Computed values

* RhRu7 in Fm-3m, no. 225: r²SCAN+rVV10 density of states N(E) averaged over approximately EF ± 0.2 eV 0.964 states/eV per atom
* C4Se6 in P21/c, no. 14: MGGAC harmonic mean of the directional hole effective masses 1.549 m_0
* InGaAl3Sb5 in Cm, no. 8, biaxially strained by -0.8% in the (001) plane: DFT-PBEsol harmonic mean of the directional hole effective masses 0.117 m_0, E(ε) − E(0) 1.022 meV atom⁻¹, average in-plane normal stress (+ tensile, − compressive) -0.666 GPa
* Cu3Tl2SeS in R3m, no. 160: DFT (LDA) (remark: doubtful: it includes the strain energy of another functional's geometry) E_f -0.17 eV/atom
* CoNiIn12 in I4/mmm, -1.5% biaxial strain in the (110) plane: DFT-PBEsol density of states N(E) averaged over approximately EF ± 0.4 eV 0.532 states/eV per atom, average in-plane normal stress (+ tensile, − compressive) -1.396 GPa
* Pt5Cu7 in Cm, -3% biaxial strain in the (001) plane: DFT-PBEsol V/N 12.8 A^3/atom
* dibarium trisilicate (Ba2Si3O8) in P21, no. 4, biaxially strained by -1.5% in the (001) plane: DFT-HSE06 computed Eg 6.34 eV
* wurtzite CdSe in P63mc: DD-r²SCANH computed Eg 1.92 eV; vs measured: band gap 1.75 eV (n-type)
* Ti2Cl3Br3 in Amm2, +1.5% biaxial strain in the (010) plane: r²SCAN+D3(BJ) first-shell Br bond distance (max.) 2.590 Å, strain along the (010) plane normal -0.683 %
* TiRh7 in Fm-3m, -1% biaxial strain in the (110) plane: DFT-HSE06 E(ε) − E(0) 4.762 meV atom⁻¹, average in-plane normal stress (+ tensile, − compressive) -5.748 GPa
* CuS2O7 in P-1, no. 2, at 3 GPa: PBEsol+SOC maximum spin magnetic moment on a single atom 0.668 μ_B, magnitude of the largest atomic orbital magnetic moment 0.084 μ_B
* Hf7AlC2N2 in Pmm2, +3% biaxial strain in the (001) plane: DFT-HSE06 computed Eg 0.00 eV
* NaNCO in Cm, no. 8, constrained to the AgNCO lattice: r²SCAN+rVV10 average nearest-neighbor distance 1.496 Å, average Na-site bond length (first coordination sphere) 2.435 Å
* C2H12B2N2 in P21/c, no. 14: DFT (LDA) (remark: doubtful: it includes the strain energy of another functional's geometry) E_f -0.36 eV/atom
* MgTi3Ir4 in R-3m, no. 166: AM05 (remark: doubtful: it includes the strain energy of another functional's geometry) E_f -0.73 eV/atom
* Ga2CS in I-42d, no. 122, constrained to the Al2CS lattice: DFT-r2SCAN (remark: doubtful) bulk elastic modulus 138 GPa
* Ir4As4TeS3 in R3, no. 146: MS-B86bl average electron effective mass 0.61 m_0
* Y3Co7Cu2 in R-3m: r²SCAN+rVV10 (remark: doubtful: it includes the strain energy of another functional's geometry) E_f -0.13 eV/atom
* TiVMo2O6 in R3, no. 146, -1% axial strain in the [0001] direction: DFT-PBEsol (remark: doubtful) net magnetic moment μ 0.09 μ_B/atom
* gillespite-type SrCrSi4O10: SevenNet-0 (machine-learned potential) G_Hill 31.80 GPa, Young's modulus E in the Hill approximation 84.23 GPa, elastic stiffness constant C11 163.2 GPa, elastic stiffness constant C12 72.31 GPa, elastic stiffness constant C13 50.55 GPa, elastic stiffness constant C33 89.79 GPa
* Nb2Ru3Co in R-3m, no. 166: DFT-r2SCAN mass per unit volume 10.33 g cm⁻³, average nearest-neighbor distance 2.605 Å, lattice constant a 5.049 Å, unit-cell edge length c 11.97 Å, mean distance between the ruthenium site and the 6 closest atoms 2.507 Å
* Cs2NaIrCl6 in Fm-3m: DFT-PBEsol E_f -1.46 eV/atom
* LaAu7O12 in Im-3, no. 204: DFT-HSE06 density of states N(E) averaged over approximately EF ± 0.4 eV 0.192 states/eV per atom
* Cd2Pb2SSe2Te in Amm2, no. 38: optB86b-vdW (remark: doubtful: it includes the strain energy of another functional's geometry) E_f -0.39 eV/atom